Task: estimate the r2SCAN meta-GGA result for hexagonal Ta₃Nb₂CN₄ (P-6m2, no. 187).
Answer: average nearest-neighbour interatomic distance 2.217 Å, cell parameter a 2.962 Å, c-axis lattice parameter 14.38 Å and mean distance d_avg of the 6 nearest atoms from the Nb site 2.251 Å

Task: estimate the DFT (PBEsol) result for Cd2SnSiN4 (I-4) (on the lattice of Zn2SnSiN4).
Answer: average nearest-neighbour interatomic distance 1.838 Å and mean distance d_avg of the 4 nearest atoms from the Cd site 2.123 Å

Q: What does r2SCAN meta-GGA give for tetragonal K₂CdSiTe₄ (I-42m, no. 121) ([110]–[001] shear strain: +2.4%)?
A: The average nearest-neighbour interatomic distance is 2.841 Å, the shortest center-to-vertex distance in the Cd coordination polyhedron is 2.870 Å and the longest Cd–X distance (X = first-shell neighbor) is 2.874 Å.

Q: What does r2SCAN meta-GGA give for cubic La₃CAs (Pm-3m, no. 221) (at the lattice parameters of La₃CSb)?
A: The average nearest-neighbour interatomic distance is 2.809 Å and the mean distance d_avg of the 12 nearest atoms from the As site is 3.668 Å.

Q: What does r2SCAN meta-GGA give for trigonal Fe₂Co₃Ge (P-3m1, no. 164) (-3% axial strain along [0001] at fixed cross-section)?
A: The average nearest-neighbour interatomic distance is 2.391 Å, the shortest center-to-vertex distance in the Fe coordination polyhedron is 2.385 Å and the longest Fe–X distance (X = first-shell neighbor) is 2.838 Å.

Q: What does r2SCAN meta-GGA give for NaLiIn2Te4 (I-4) (+1.5% shear strain between [001] and [100])?
A: The average nearest-neighbour interatomic distance is 2.835 Å, the shortest center-to-vertex distance in the In coordination polyhedron is 2.799 Å and the longest In–X distance (X = first-shell neighbor) is 2.818 Å.

Q: What does r2SCAN meta-GGA give for monoclinic Sc₆P₃TeSe₂ (C2/m, no. 12) (at the lattice parameters of Sc₆As₃TeSe₂)?
A: The average nearest-neighbour interatomic distance is 2.685 Å and the mean distance d_avg of the 6 nearest atoms from the P site is 2.659 Å.

Q: What does r2SCAN meta-GGA give for tetragonal Zr₂Bi (I4/mmm, no. 139) (at the lattice parameters of Ti₂Bi)?
A: The average nearest-neighbour interatomic distance is 2.803 Å and the Zr-site bond distance averaged over the first neighbor shell is 2.995 Å.

Task: estimate the r2SCAN meta-GGA result for hexagonal Ga₅C₃N (P6₃mc, no. 186) (at the lattice parameters of Al₅C₃N).
Answer: average nearest-neighbour interatomic distance 1.922 Å and Ga-site bond distance averaged over the first neighbor shell 1.959 Å

Task: estimate the DFT (PBEsol) result for orthorhombic Ir₅Si (Cmmm, no. 65) (at the lattice parameters of Co₅Si).
Answer: average nearest-neighbour interatomic distance 2.415 Å and mean distance d_avg of the 12 nearest atoms from the Ir site 2.445 Å

Task: estimate the HSE06+D3 result for CdI2-type tin(IV) selenide ([11-20]–[0001] shear strain: +2.25%).
Answer: average nearest-neighbour interatomic distance 2.695 Å, shortest center-to-vertex distance in the Se coordination polyhedron 2.695 Å and longest Se–X distance (X = first-shell neighbor) 2.703 Å

Task: estimate the r2SCAN meta-GGA result for tetragonal CuAu₂AsS₄ (I-42m, no. 121) (at the lattice parameters of CuAu₂AsSe₄).
Answer: average nearest-neighbour interatomic distance 2.435 Å and mean distance d_avg of the 4 nearest atoms from the S site 2.510 Å

Q: What does DFT (PBEsol) give for hexagonal MgCo₅ (P-62m, no. 189) (at the lattice parameters of MgRh₅)?
A: The average nearest-neighbour interatomic distance is 2.481 Å and the mean distance d_avg of the 12 nearest atoms from the Co site is 2.680 Å.

Task: estimate the r2SCAN meta-GGA result for Zn2SSe (P3m1) (+1% biaxial strain in the (0001) plane, other dimensions held).
Answer: average nearest-neighbour interatomic distance 2.378 Å, shortest center-to-vertex distance in the Se coordination polyhedron 2.439 Å and longest Se–X distance (X = first-shell neighbor) 2.466 Å

Q: What does DFT (PBEsol) give for monoclinic Sn₆SeTe₅ (C2/m, no. 12) (at the lattice parameters of Pb₆SeTe₅)?
A: The average nearest-neighbour interatomic distance is 3.136 Å and the mean distance d_avg of the 6 nearest atoms from the Sn site is 3.195 Å.

Q: What does r²SCAN+rVV10 give for monoclinic VHf₂S₂Se₄ (C2, no. 5) (at the lattice parameters of SnHf₂S₂Se₄)?
A: The average nearest-neighbour interatomic distance is 2.538 Å and the mean distance d_avg of the 6 nearest atoms from the V site is 2.546 Å.